{"compound": "clean ruthenium (0001) surface", "system": "reaction Hf(NMe2)4 → C8H23HfN4* + H* (by C-H scission; Hf(NMe2)4 = tetrakis(dimethylamido)hafnium) at a full inhibitor layer of butylsilane (bound by SiH3(nBu) → SiC4H10* + H2; 6.3 per nm²), 1.57 nm² surface unit cell", "method": "rev-vdW-DF2//r2SCAN+rVV10", "remark": "not checked against measurements; a surface atom is drawn up, over an unknown barrier; from a constrained structure, not a true saddle; the inhibitors move aside, over an unknown barrier; the reference layer relaxed to a lower form", "transition-state level, with the zero of energy at the separated reactants [eV]": 6.91, "activation energy from the adsorbed state [eV]": 7.49, "inhibitor-induced shift in transition-state energy (inhibited minus uninhibited surface, each at its best site) [eV]": 9.75}